We ran r2SCAN+rVV10 on aminated monoclinic HfO2(001), with 3.8 bridging NH2 and 3.8 bridging OH per nm², after adsorbing 7.6 HF per nm² (1.05 nm² cell) (remark: a rebuilt layer, which a real surface needn't reach; from a provisional projection; the starting surface has a lower form) and found that its mean F-Hf ICOHP for added fluorine bonded to 2 Hf is -3.61 eV and its ⟨ICOBI⟩(F–Hf), added F, CN_Hf = 2 is 0.36.